Q: What does HSE06 hybrid DFT give for InAl3As2Sb2 (Pmm2)?
A: The calculated VBM–CBM gap is 1.1 eV.

Task: estimate the PW91 result for Pb2SO5 (C2/m).
Answer: electron band mass 0.57 m_e